DFT results

| compound | system | method | closest Al(ads)–Cu(surf) contact [Å] | nearest-neighbor distance from adsorbate Al to surface Al [Å] | closest C(ads)–Al(surf) contact [Å] | closest O(ads)–Al(surf) contact [Å] | closest N(ads)–Al(surf) contact [Å] | r_max(Al–C), adsorbate-internal bonds [Å] |
|---|---|---|---|---|---|---|---|---|
| Al(C2H5)2(dmap) adsorbed on Al/Cu-terminated η2-CuAl(001) (axes b < c < a) | dmap: 1-dimethylamino-2-propoxide | rev-vdW-DF2 | 2.40 | 2.72 | 2.30 | 1.91 | 2.20 | 2.14 |